Calculated properties

WC run on TiWTaC3 in P3m1 finished: V/N = 10.5 Å³/atom
optB86b-vdW run on KAuO2 in C2/m finished: calculated direct gap E_g,dir = 1.643 eV